Simulation summary

hybrid DFT (HSE06) predicts that P on Si's site near the interface of SiO2 on Si0.75Ge0.25(001) strained to Si (layer: amorphous SiO2, distance from interface 1: 1.1 Å, bonded atoms: 4 O) (remark: one site in one model; shallow levels aren't counted) has a stable charge from the valence band maximum to the conduction band minimum of Si0.75Ge0.25 of 1 e.

HISS predicts that a regular Si atom (as a self-trapping site) near the interface of HfO2/SiO2 on Si0.75Ge0.25(001) strained to Si (2.4 Å inside the amorphous SiO2 layer from interface 1, the top (001) Si0.75Ge0.25 face, 4 O neighbours bonded) (remark: one site in one model; shallow levels aren't counted) has a stable charge from the valence band maximum to the conduction band minimum of Si0.75Ge0.25 of 0.00 e.